Calculated properties

At the r2SCAN level, WN in contact with 4H-SiC (0001) shows an energy per unit interface area of -0.70 J m⁻².
According to r2SCAN, Ti3Pt on CdS(000-1) has an energy per unit interface area of -0.97 J m⁻².